Ca₂TlTaO₆ (space group #123) was studied in SevenNet-0 (machine-learned potential) (remark: without LO-TO splitting), where its highest optical phonon frequency at Γ equals 803 1/cm.
Within PET-MAD-S 1.6+D3(BJ) (machine-learned potential), InGa₂Al₃N₆ (space group #156) (-3% uniaxial strain along [0001]) is found to have a strain energy per atom of 10.13 meV per atom and an applied uniaxial stress (σ > 0 for tension) of -9.237 GPa.
ordered In₀.₅Al₀.₅N (space group #8) (+3% uniaxial strain along [100], other dimensions held) was studied in RPBE, where its me* equals 0.13 m0.
Within PET-OMat-S (machine-learned potential), L12-ordered AgAu₃ is found to have a B0 of 122 GPa.
Within rev-vdW-DF2, SnMoS₂Se₂ (space group #10) is found to have an a-axis lattice constant of 5.664 Å, a b of 3.466 Å, a c-axis length of 6.754 Å, a density of 5.476 g cm⁻³, a mean distance to the closest neighbouring atom of 2.509 Å and a conventional-cell β of 92.81 °.
Within PBEsol, ordered Ga₀.₅Al₀.₅P (space group #8) (+1.2% uniaxial strain along [010]) is found to have a hole effective mass mh* harmonically averaged over directions of 0.349 m0, a strain energy per atom of 1.160 meV per atom and an applied uniaxial stress (σ > 0 for tension) of 1.525 GPa.
NiCuAl₅ (space group #8) was studied in LAK, where its density of states N(E) averaged over approximately EF ± 0.2 eV equals 0.315 states/eV per atom.
Within LDA, HfSe2 (space group P63/mmc) (remark: doubtful: it includes the strain energy of another functional's geometry) is found to have an E − E_1T of 173.8 meV per atom.
Within revPBE, ordered Hg₀.₅Zn₀.₅S₀.₅Te₀.₅ (space group #156) is found to have a theoretical E_gap of 0.00 eV.
TiV2NbO8 (space group C2/m) (+2.4% biaxial strain in the (010) plane) was studied in PBE, where its average volume per atom equals 11.2 A^3/atom.
As measured, Ag (fcc, Fm-3m) has a bulk modulus of 101 GPa (298 K). 4H hexagonal Ag (started as P63/mmc) was studied in SCC-DFTB (tight binding), where its B0 equals 106 GPa.
Within PET-OMat-S (machine-learned potential), CoNi₂TeO₆ (space group #146) (-1.5% biaxial strain in the (0001) plane) is found to have a strain energy per atom of 4.734 meV per atom and a mean in-plane stress σ∥ (positive = tensile) of -4.613 GPa.
A sheet of WSeTe was studied in PBEsol (remark: doubtful), where its VBM depth below vacuum equals 5.34 eV.
Hf₂ZrCN₂ (space group #5) (+2.4% biaxial strain in the (001) plane, other dimensions held) was studied in PBE, where its mean distance to the closest neighbouring atom equals 2.306 Å, its shortest Hf–neighbor distance in the first coordination shell equals 2.295 Å and its longest center-to-vertex distance in the Hf coordination polyhedron equals 2.367 Å.
Within PBE, L11 NiCu (space group R-3m) is found to have an avg. Fermi velocity vF of 3.538 10⁵ m/s and a highest spin moment of any atom of 0.214 Bohr magnetons.
Within LDA, CuPt-ordered In₀.₅Ga₀.₅P is found to have a shear modulus (VRH average) of 41.27 GPa, an aggregate Young's modulus Y (VRH) of 104.7 GPa, a C11 of 135.2 GPa, a C12 of 46.44 GPa and a C13 of 40.94 GPa.